{"formula": "EuNi", "sg": "Cmcm", "xc": "PBEsol", "density [g/cm³]": 8.386, "mean distance to the nearest neighbour [Å]": 2.634, "lattice constant a [Å]": 3.991, "lattice constant b [Å]": 10.41, "lattice constant c [Å]": 4.016, "mean distance from the Ni site to its 9 nearest neighbours [Å]": 2.831}